Calculated properties

[r2SCAN with HSE06 band edges] zincblende Ge₀.₅Si₀.₅, Ir substitutional on Ge, growth conditions most conducive to defect formation: formation energy at the VBM for charge state -1 = 2.77 eV
[r2SCAN] ErGa₂ in contact with ZnO(10-10): interfacial energy σ = -1.35 J/m2
[r2SCAN+U] orthorhombic copper osmium fluoride (CuOsF₇) (space group Imma): zz component of the Os electric-field-gradient tensor in its principal axis system = -22.6 ×10²¹ V/m², electric field gradient asymmetry η at the osmium nucleus = 0.21
[r2SCAN] monoclinic calcium gold nitride (Ca₆Au₂N) (space group P2₁/c), 197Au Mössbauer resonance: gold quadrupole splitting Δ = 1.42 mm/s, zz component of the Au electric-field-gradient tensor in its principal axis system = 13.2 ×10²¹ V/m², electric field gradient asymmetry η at the gold nucleus = 0.24
[r2SCAN] tetragonal ordered Sr₁.₅Ca₀.₅Zn (space group P4mm): ħω_p = 3.14 eV, root mean square (RMS) electron velocity on the Fermi surface = 5.22 ×10⁵ m/s, ρλ = 28.8 ×10⁻¹⁶ Ω m², lowest plasma frequency ω_p = 2.25 eV, largest principal value of ω_p = 3.50 eV, resistivity × MFP along the best axis = 23.1 ×10⁻¹⁶ Ω m²
[r2SCAN] triclinic copper manganese iridium oxide (CuMnIrO₆) (space group P-1), 193Ir Mössbauer resonance: iridium quadrupole splitting Δ = 1.59 mm/s, zz component of the Ir electric-field-gradient tensor in its principal axis system = 9.95 ×10²¹ V/m², electric field gradient asymmetry η at the iridium nucleus = 0.48
[r2SCAN+SOC] Ti3Mn2Ir (space group P4/mmm): m_orb(Mn) for M ∥ c = 0.020 μ_B, m_orb(Ir) for M ∥ c = 0.015 μ_B, local orbital moment on Mn for spin quantisation along the a axis = 0.021 μ_B
[r2SCAN+rVV10] tetragonal barium nickel ruthenium silicide (Ba₂NiRuSi₂) (space group P-4m2): volume = 26.6 A^3/atom
[r2SCAN with HSE06 band edges] monoclinic Cu₃POSe₃ (space group Cm), F substitutional on O, growth conditions most conducive to defect formation: formation energy at the VBM for charge state +1 = 0.56 eV
[r2SCAN] hexagonal thulium cobalt boride (Tm₃Co₁₁B₄) (space group P6/mmm): ħω_p = 2.80 eV, root mean square (RMS) electron velocity on the Fermi surface = 2.83 ×10⁵ m/s, ρλ = 20.9 ×10⁻¹⁶ Ω m², lowest plasma frequency ω_p = 2.54 eV, largest principal value of ω_p = 3.24 eV, resistivity × MFP along the best axis = 20.5 ×10⁻¹⁶ Ω m²
[r2SCAN] trigonal CaGeIrO₆ (space group P-31c): modulus of the Ir atomic spin moment with SO coupling = 1.00 μ_B, modulus of the O atomic spin moment with SO coupling = 0.16 μ_B
[HSE06+SOC] rhombohedral ordered Bi₂Te₁.₅Se₁.₅ (space group R3m), negative charge carriers (e⁻): thermopower at 600 K for a doping level of 1e+18 cm⁻³ = -10 μV K⁻¹
[r2SCAN] tetragonal MgIr₂Al₂ intermetallic (space group P4/mbm): zz component of the Ir electric-field-gradient tensor in its principal axis system = -33.0 ×10²¹ V/m², electric field gradient asymmetry η at the iridium nucleus = 0.17
[r2SCAN] orthorhombic VCr intermetallic (space group Imma): elastic constant C66 = 33.9 GPa
[r2SCAN+rVV10] K3Sc2NpSe6 (space group C2/m): E_VBM − E_VBM(opposite spin) = 1.22 eV, spin splitting between the conduction band edges = 0.14 eV
[r2SCAN+SOC] In2CrCl2F2 (space group P-1): orbital moment per Cr atom for M ∥ [1 0.21 0.44] = -0.029 μ_B, orbital moment per Cr atom for M ∥ [1 −0.33 −0.70] = -0.018 μ_B
[r2SCAN+rVV10] monoclinic Sr₈IrAu₂ intermetallic (space group C2/m): absolute value of the nuclear quadrupole coupling constant of gold = 56.7 MHz, frequency of the uppermost Au NQR line = 28.7 MHz
[r2SCAN with HSE06 band edges] monoclinic copper niobium oxide (CuNbO₃) (space group C2/m), Cu self-interstitial, growth conditions most conducive to defect formation (remark: further charges may be stable): formation energy with the Fermi level at midgap = 0.72 eV
[r2SCAN+rVV10] monolayer SnSe on a Rh(110) electrode (remark: the sheet didn't stay whole): ΔE_vac on adding the sheet = -0.167 eV
[HSE06+SOC] tetragonal ordered BeSn₀.₅Si₀.₅As₂ (space group I-4): undoped Seebeck coefficient at 600 K = 27 μV K⁻¹
[r2SCAN+U] monoclinic CaMnTi(PO₄)₃ (space group Cc), T/K = 300: upper cut-off frequency enclosing 50% of the integrated spectral thermal conductivity κ(ω) for 100 nm grains = 82 cm^-1, upper cut-off frequency enclosing 90% of the integrated spectral thermal conductivity κ(ω) for 100 nm grains = 317 cm^-1
[r2SCAN+rVV10] orthorhombic cesium potassium mercury chloride (Cs₂KHgCl₅) (space group Cmc2₁): absolute value of the nuclear quadrupole coupling constant of mercury = 64.3 MHz, frequency of the uppermost Hg NQR line = 32.2 MHz
[r2SCAN with HSE06 band edges] Y2(CN2)3 (space group R-3c), Mn on Y's site, in equilibrium with the phases into which the crystal would decompose: formation energy at the VBM for charge state +1 = 1.17 eV
[r2SCAN] tetragonal SrAuIn₆ intermetallic (space group P4/mmm): zz component of the Au electric-field-gradient tensor in its principal axis system = 4.13 ×10²¹ V/m², electric field gradient asymmetry η at the gold nucleus = 0.00
[HSE06+SOC] Ba2Sc2O5 (space group P4/mmm), holes: max. power factor/τ (Seebeck magnitude ≥ 100 μV/K, T = 300 K) = 8.6 ×10¹⁰ W/(m K² s)
[HSE06+SOC] B6C (space group R-3m), electrons: thermopower at 600 K for a doping level of 1e+18 cm⁻³ = -2 μV K⁻¹, thermopower at 600 K for a doping level of 1e+19 cm⁻³ = -26 μV K⁻¹, thermopower at 600 K for a doping level of 1e+20 cm⁻³ = -108 μV K⁻¹
[r2SCAN] orthorhombic thallium copper oxide (TlCu₂O₂) (space group Imma), T/K = 300: lattice thermal conductivity = 3.1 W m⁻¹ K⁻¹, k_L (no isotope scattering) = 3.2 W m⁻¹ K⁻¹, polycrystalline lattice thermal conductivity (100 nm grain size) = 2.5 W m⁻¹ K⁻¹, lattice contribution to the thermal diffusivity = 1.3 mm²/s, isochoric volumetric heat capacity = 2.34 MJ/(m³ K), heat-capacity-weighted anharmonic phonon linewidth as a percentage of frequency = 2.1
[r2SCAN] amorphous Al₀.₉La₀.₁O₁.₅ deposited on 4H-SiC (remark: a learned potential made the glass): dielectric film density = 3.393 g/cc, relative permittivity of the insulating film at optical frequencies = 2.827
[r2SCAN] monoclinic scandium cobalt antimonide (Sc₄CoSb) (space group C2/c): zz component of the Co electric-field-gradient tensor in its principal axis system = -2.29 ×10²¹ V/m², electric field gradient asymmetry η at the cobalt nucleus = 0.03, absolute value of the nuclear quadrupole coupling constant of cobalt = 23.2 MHz, frequency of the uppermost Co NQR line = 4.98 MHz, zz component of the Sb electric-field-gradient tensor in its principal axis system = 12.3 ×10²¹ V/m², electric field gradient asymmetry η at the antimony nucleus = 0.20
[r2SCAN] tetragonal V₄Zn₅ intermetallic (space group I4/mmm) (remark: The state that began with all its spins parallel has moments of quite other sizes, and lies 4.6 meV per spin above this order in r2SCAN, which is far less than in the model. So its spins don't follow the model, and none of these values can be relied on): Θ_CW = -9.7 K
[r2SCAN+SOC] rhombohedral iron germanide (Fe₃Ge₂) (space group R-3m): magnetic anisotropy constant K = 0.097 MJ/m³, E_MAE = 0.014 meV per magnetic atom
[r2SCAN+rVV10] Tl2HgReCl8 (space group P-1): zz component of the Hg electric-field-gradient tensor in its principal axis system = -59.5 ×10²¹ V/m², electric field gradient asymmetry η at the mercury nucleus = 0.25, absolute value of the nuclear quadrupole coupling constant of mercury = 557 MHz, frequency of the uppermost Hg NQR line = 281 MHz